Computed values

Crystal & Space group & Case & Method & Mean density of states in a window of roughly ±0.4 eV centred on E$_{F}$ [states/eV per atom] & Spin polarization near E$_{F}$ [%] & Total spin moment per cell [μ_B] & Largest single-site spin moment (m$_{max}$) [μ_B] \\
\hline
TaMoSe$_{3}$Te & Pmm2 & Fe$_{Mo}$ center (next to 4 Se and 2 Te), 12.5% Fe doping & rVV10 & 0.561 & -4.96 & 0.992 & 1.153 \\